Simulation summary

* LaSiBO5 (P31), Al on Si's site: r2SCAN with HSE06 band edges (remark: further charges may be stable) unpaired-electron count n_unp at a net charge of 0 1, unpaired-electron count n_unp at a net charge of -1 0.00
* (0 0 1)-oriented GaNa3S3 surface (P21/c), S-terminated, with Na beneath: DFT-r2SCAN vertical relaxation of surface sulfur (negative towards the centre of the slab) -0.09 angstrom
* (1 0 0)-oriented ZnBa2Se3 surface (Pnma), Ba-terminated, with Se, a half-occupied layer of Ba, Se, Zn and Se beneath, from the bulk band edges: r2SCAN+rVV10 VBM depth below vacuum 3.1 eV
* (1 1 0)-oriented InBa3Se4Cl surface (I4/mcm), terminated by a half-occupied layer of Ba2Cl2, with 2 Se beneath: r2SCAN+rVV10 vertical relaxation of surface chlorine (negative towards the centre of the slab) 0.97 angstrom, vertical relaxation of surface barium (negative towards the centre of the slab) -0.47 angstrom
* ZnMg2Te3 (Cc), Te antisite on the Zn site: DFT-HSE06 (remark: further charges may be stable) (2+/1+) double donor level above the valence band 0.32 eV, (2+/1+) double donor level below the conduction band 2.61 eV, (1+/0) donor level above the valence band 0.73 eV, (1+/0) donor level below the conduction band 2.20 eV, (0/2−) transition level above the valence band 1.79 eV, (0/2−) transition level below the conduction band 1.14 eV
* WC-type MoN (P-6m2), neutral N vacancy, N-rich: DFT-r2SCAN E_f (unrelaxed) 0.33 eV, total moment difference (final − initial) 0.0 Bohr magnetons
* Ti2Ca2BaO7 (I4/mmm), O vacancy, crystallographic site 4e at (0, 0, 0.3), synthesis conditions most favoring the defect: r2SCAN with HSE06 band edges (remark: further charges may be stable; The perfect crystal gains by a distortion that a defect or a carrier set off in another calculation, so it is probably unstable at 0 K, and these numbers are for the undistorted form) formation energy at the VBM for charge state +2 -6.48 eV, formation energy at the VBM for charge state +1 -3.23 eV, formation energy at the VBM for charge state 0 0.02 eV
* (0 0 1)-oriented high-temperature Ru2Ge3 surface, terminated by a half-occupied layer of RuGe2, with Ru beneath, from the bulk band edges: DFT-r2SCAN electron affinity χ 4.0 eV
* monoclinic zirconium oxide, Pd hopping between interstitial positions, net charge 0: DFT-r2SCAN (remark: this method missed its lab check) migration barrier in the (1 0 0) plane 2.36 eV
* Ca2AlSbO6 (P21/c), (001) surface, ending in 2 O over AlSb, from the bulk band edges: DFT-HSE06 VBM depth below vacuum 7.4 eV
* rocksalt tantalum monocarbide (Fm-3m), dilute-limit Cr incorporation: DFT-r2SCAN (remark: it replaces Ta; with a chemical potential of -1.38 eV for the replaced atom) solution enthalpy referenced to the pure solute element 0.17 eV
* Ta3AlC2 (P63/mmc), Al and Ta on each other's sites, charge: 0: DFT-r2SCAN formation energy of a close antisite pair 3.31 eV